First-principles data

HfZrO₄ [P1̄], Cu_Zr defect, ordered alloy
functional: r2SCAN with HSE06 band edges
remark: a further charge may be stable; this method missed its lab check
highest stable charge q: 2 e

rutile TiO2 [P42/mnm], Ni on Ti's site
functional: r2SCAN with HSE06 band edges
remark: a charge may not be stable; a further charge may be stable; this method missed its lab check
highest stable charge q: 2 e

InAl₃As₄ [P4̄3m], Ti_In defect, ordered alloy
functional: DD-RSH-CAM
remark: this method missed its lab check
highest stable charge q: 1 e
lowest stable charge state: -1 e